Computed values

Sc2PbTe4 [Pnma] by DFT-PBE → orientationally averaged effective hole mass (harmonic average) 0.363 m_e
MgVAsO6 [Cm], +0.75% [001] uniaxial strain by DFT-r2SCAN (remark: doubtful) → orientationally averaged effective hole mass (harmonic average) 4.106 m_e
Cu2InGaO4 [P-3m1], -2% [0001] uniaxial strain by DFT-PBE (remark: doubtful) → orientationally averaged effective hole mass (harmonic average) 3.257 m_e
CsKGe2Br6 [Pm], using the CsRbGe2Br6 cell parameters by DFT (LDA) (remark: doubtful) → orientationally averaged effective hole mass (harmonic average) 2.587 m_e
Pb2SbTaS6 [C2/m] by DFT-PBE (remark: doubtful) → orientationally averaged effective hole mass (harmonic average) 0.470 m_e
Sr2CrN3 [P-1], 3 GPa by DFT-r2SCAN (remark: doubtful) → orientationally averaged effective hole mass (harmonic average) 2.960 m_e
CsAuO [Cmcm] by RPBE+D3 (remark: doubtful) → orientationally averaged effective hole mass (harmonic average) 2.159 m_e
rhombohedral Bi2Se3 [R-3m] by r2SCAN+D4 → orientationally averaged effective hole mass (harmonic average) 0.326 m_e, isotropic shear modulus μ (Hill approximation) 19.75 GPa, Young's modulus (Voigt–Reuss–Hill average) 49.20 GPa, stiffness matrix element C11 84.81 GPa, stiffness matrix element C12 24.24 GPa [experimental value: hole mass 0.12 m_e; Bi2Se3 (rhombohedral, R-3m): Young's modulus 58.6 GPa (298 K, 360 nm polycrystalline (001)-oriented film on sapphire, nanoindentation)]
InAl3P2As2 [Pmm2], -1.5% biaxial strain in the (010) plane by DFT-PBE → orientationally averaged effective hole mass (harmonic average) 0.266 m_e
Ge2InSbTe5 [Cm], biaxially strained by +4.5% in the (100) plane by PW91 (remark: doubtful: the gap is so narrow that the bands may be inverted) → orientationally averaged effective hole mass (harmonic average) 0.414 m_e
Li8Se3O [Pm-3m], using the Li8S3O cell parameters by DFT-PBE (remark: doubtful) → orientationally averaged effective hole mass (harmonic average) 0.797 m_e
Mg3Sc2N4 [C2/c] by revTPSS → orientationally averaged effective hole mass (harmonic average) 0.493 m_e
RbH8ScN4 [P4/n], on the lattice of RbH8AlN4 by DFT-PBEsol → orientationally averaged effective hole mass (harmonic average) 3.760 m_e
Sn2O3 [P21/c], on the lattice of Pb2O3 by DFT-PBE → orientationally averaged effective hole mass (harmonic average) 1.589 m_e
HgGa2S4 [Aem2] by PW91 (remark: doubtful) → orientationally averaged effective hole mass (harmonic average) 0.949 m_e
WMoS4 [P-6m2], +1.5% biaxial strain in the (0001) plane, other dimensions held by PBE+D3(BJ) → orientationally averaged effective hole mass (harmonic average) 0.634 m_e, E(ε) − E(0) 7.005 meV per atom, half-trace of the in-plane stress tensor (compression negative) 4.178 GPa